optB88-vdW//rev-vdW-DF2 predicts that the elementary step acac* + HCOOH* -> Hacac* + HCOO* on the Ru(10-11) surface (Hacac: acetylacetone (enol), acac: acetylacetonate) (remark: the same calculation in rev-vdW-DF2 missed its lab check) has an E_act vs. separately adsorbed reactants of 0.30 eV.

optB88-vdW//rev-vdW-DF2 predicts that the reaction SiH4* + F* → SiH3* + HF* on Si-terminated Mo3Si(110) (remark: the same calculation in rev-vdW-DF2 missed its lab check) has an E_act vs. separately adsorbed reactants of 1.72 eV.

optB88-vdW//rev-vdW-DF2 gives cyclo[CCHCHCH(O)CHCH]_ad + O_ad → cyclo[CCCHCH(O)CHCH]_ad + OH_ad on the (110) surface of Mo (remark: the same calculation in rev-vdW-DF2 missed its lab check) an E_act vs. separately adsorbed reactants of 1.47 eV.

rev-vdW-DF2 predicts that the Langmuir–Hinshelwood step H* + Sc(CH3CH(CH2)CH3)Cl2* → CH3CH(CH3)CH3* + ScCl2* on Al3Sc(111) (Al/Sc-terminated) (remark: this method missed its lab check; the saddle is only one stage's, and another may be higher; DFT didn't follow the whole path) has an E_act vs. separately adsorbed reactants of 0.75 eV.

RPBE//rev-vdW-DF2 predicts that the conversion of surface-bound Me-amd and CH3CH2OH into surface-bound HMe-amd and CH3CH2O on iridium (111) (HMe-amd: N,N'-dimethylacetamidine, Me-amd: N,N'-dimethylacetamidinate) (remark: the top lies below the separated reactants or products) has an E_act vs. separately adsorbed reactants of 0.59 eV.

RPBE//rev-vdW-DF2 gives the elementary step CH2CHCHCH2O* + O* → CH2CHCHCHO* + OH* on Rh(111) (remark: a lower path, on which other bonds change too, may exist; only an estimate, as no saddle converged) an E_act vs. separately adsorbed reactants of 1.30 eV.

rev-vdW-DF2 gives the reaction of adsorbed WOCl4 with adsorbed H to form adsorbed WOCl3 and adsorbed HCl on the Si-terminated (112) surface of WSi2 in the tetragonal structure (remark: this method missed its lab check; the saddle is only one stage's, and another may be higher; a lower path, on which other bonds change too, may exist; the barrier may be far too high, as the path may not begin at the reactant's lowest pose; DFT didn't follow the whole path) an E_act vs. separately adsorbed reactants of 2.00 eV.

r2SCAN+rVV10//rev-vdW-DF2 gives the elementary step CH3C(O)CHC(CH2)O* + O* → CH2C(O)CHC(CH2)O* + OH* on Pt(111) (remark: the same calculation in rev-vdW-DF2 missed its lab check; the barrier may be too low, as DFT didn't follow the whole path) an E_act vs. separately adsorbed reactants of 1.00 eV.

r2SCAN+rVV10//rev-vdW-DF2 predicts that the conversion of TaNF3* + H* to TaNF2* + HF* on the N termination of ε-TaN(10-11) (remark: the same calculation in rev-vdW-DF2 missed its lab check; freeing the products takes more than this barrier; probably too high; only an estimate, as no saddle converged; a reactant or product has no intact minimum) has an E_act vs. separately adsorbed reactants of 2.66 eV.

optB88-vdW//rev-vdW-DF2 gives the reaction MoO2Cl2* + H* → MoO2Cl* + HCl* on Si-terminated Mo5Si3(110) (remark: the same calculation in rev-vdW-DF2 missed its lab check) an E_act vs. separately adsorbed reactants of 1.54 eV.

optB88-vdW//rev-vdW-DF2 gives SiCl* + H* → HCl* + Si* on an Si-terminated NbSi2(10-12) slab (remark: the same calculation in rev-vdW-DF2 missed its lab check) an E_act vs. separately adsorbed reactants of 1.89 eV.

RPBE//rev-vdW-DF2 gives the surface reaction NH* + O* → OH* + N* on the Si-terminated tetragonal MoSi2(112) surface an E_act vs. separately adsorbed reactants of 0.55 eV.